DFT results

Within harmonic transition-state theory on rev-vdW-DF2, detachment of OH from surface-bound Ru(OH), with both OH and Ru staying adsorbed, on Ru(10-11) (remark: this method missed its lab check on barriers) is found to have a log10 of the forward rate constant in s⁻¹ (200 °C) of 3.3, a log10 of the forward rate constant in s⁻¹ (300 °C) of 4.7, a log10 of the forward rate constant in s⁻¹ (400 °C) of 5.7 and a log10 of the backward rate constant in s⁻¹ (300 °C, per site at unit coverages) of 7.5. the reaction MoH2* → MoH* + H* on Mo(321) was studied in harmonic transition-state theory on optB88-vdW//rev-vdW-DF2 (remark: the same calculation in rev-vdW-DF2 missed its lab check on barriers), where its log10 of the forward rate constant in s⁻¹ (200 °C) equals 11.5, its log10 of the forward rate constant in s⁻¹ (300 °C) equals 11.8, its log10 of the forward rate constant in s⁻¹ (400 °C) equals 12.0 and its log10 of the backward rate constant in s⁻¹ (300 °C, per site at unit coverages) equals 10.3.